DFT results

Q: What does PBEsol on r2SCAN+rVV10 geometries give for a free-standing ZrO$_{2}$ slab (parent phase: tetragonal P42/nmc, orientation: (100), cation layers: 8) (3 adsorbed H$_{2}$O per face per 37 Å² surface unit cell, indices based on a 3.6 × 3.6 × 5.2 Å unit cell) (remark: not checked against measurements)?
A: The energy with respect to the bulk monoclinic (P21/c) phase and isolated H$_{2}$O at 0 K is 2.6 meV per cation and the energy of the parent bulk crystal relative to the bulk monoclinic (P21/c) phase is 78.7 meV per cation.

Task: estimate the one-shot HSE06 on r2SCAN+rVV10 orbitals and geometries result for a free-standing (010) film of 6 cation layers cut from monoclinic (P21/c) Hf0.5Zr0.5O2 (Hf and Zr in alternate planes, with 3 H2O taken up on each face per 27 Å² cell) (remark: not checked against measurements).
Answer: energy with respect to the bulk monoclinic (P21/c) phase and isolated H$_{2}$O at 0 K -108.8 meV per cation

Task: estimate the one-shot HSE06 on r2SCAN+rVV10 orbitals and geometries result for a free-standing (100) slab of polar orthorhombic (Pca21) HfO$_{2}$ with 8 cation layers (top and bottom surfaces each with 2 adsorbed H$_{2}$O per 25 Å² cell, polar direction c) (remark: not checked against measurements).
Answer: energy with respect to the bulk monoclinic (P21/c) phase and isolated H$_{2}$O at 0 K 76.7 meV per cation and energy of the parent bulk crystal relative to the bulk monoclinic (P21/c) phase 71.9 meV per cation